DFT results

r2SCAN gives an O atom (bonded to 3 In; 2.79 Å from the defect) at an O vacancy holding one H (charge +1; as H on metal; the missing O was bonded to 1 In, 1 Ga and 1 Zn; nearest metals Zn at 1.9 Å, In at 2.1 Å, Ga at 2.7 Å, Zn at 3.4 Å and Zn at 3.4 Å) in a-InGaZnO₄ (low density, 5.53 g/cc) (remark: such values missed their lab check; a learned potential made the glass; includes a lasting rearrangement of the glass) a ¹⁷O QCC (C_Q) of 3.20 MHz and a η (EFG) of 0.80.

r²SCAN ΔSCF on r²SCAN+rVV10 geometries predicts that a C atom (in a molecule with no bond to the surface; bonded to 2 H, N and C; one of 8 alike) of intact adsorbed Hf(NEt2)4 on (101) face of alpha-cristobalite SiO₂ carrying 4.9 hydroxyls per square nanometre as single silanols (adsorbate coverage of 0.61 per nm²) (remark: not checked against measurements; at best metastable, as a reacted form is lower) has a core-level C 1s binding-energy shift (relative to C bonded to 2 H, N and C in gaseous Hf(NEt2)4) of 0.40 eV, an initial-state part of the C 1s shift (relative to C bonded to 2 H, N and C in gaseous Hf(NEt2)4) of 0.82 eV and a final-state (screening) part of the C 1s shift (relative to C bonded to 2 H, N and C in gaseous Hf(NEt2)4) of -0.42 eV.

transition-state theory on r²SCAN+rVV10 gives the reaction O-H* + HfCl4 → O-HfCl3* + HCl at a full inhibitor layer of acetic acid (bound by AcOH + OH* → C2H3O2* + H2O; 6.7 per nm²), less one molecule per cell, on a-HfO₂ with an OH site density of 6.7 sites/nm² (10 Pa gas pressure, 1.19 nm² cell) (remark: not checked against measurements; from a constrained structure, not a true saddle; one patch of a glass that a learned potential made; with estimated vibrations) a log10 of the site-normalized net reaction rate in s⁻¹ at 150 °C, with competing channels neglected of -4.2, a log10 of the site-normalized net reaction rate in s⁻¹ at 250 °C, with competing channels neglected of -0.9 and a log10 of the site-normalized net reaction rate in s⁻¹ at 350 °C, with competing channels neglected of 0.4.